Calculated properties

Q: What does RPBE//rev-vdW-DF2 give for the reaction CO2* → CO* + O* on Ru(10-11)?
A: The apparent activation energy relative to the gas-phase reactant is 0.26 eV.

Q: What does RPBE//rev-vdW-DF2 give for the reaction Mo(CH2CHCH2)Cp(CO)2* → MoCp(CO)2* + CH2CHCH2* on Mo(110) precovered with 4.6 H per nm² (lateral cell area: 1.75 nm²) (remark: only an estimate, as no saddle converged)?
A: The apparent activation energy relative to the gas-phase reactant is -2.12 eV.

Q: What does optB88-vdW//rev-vdW-DF2 give for the reaction Rh(cod)(Cp)* → Rh(cod)* + (Cp)* on Rh(111) precovered with 5.1 O per nm² (1.57 nm² cell, cod: 1,5-cyclooctadiene) (remark: the same calculation in rev-vdW-DF2 missed its lab check on clean surfaces' barriers; any barrier to entering the layer is left out; the saddle is mainly another motion than the bond's breaking)?
A: The apparent activation energy relative to the gas-phase reactant is -1.05 eV.